Simulation summary

With MACE-MPA-0 (machine-learned potential), we obtain for BaCaHf$_2$O$_6$ in Pm (remark: doubtful) a ΔE$_f$ of -3.48 eV atom⁻¹.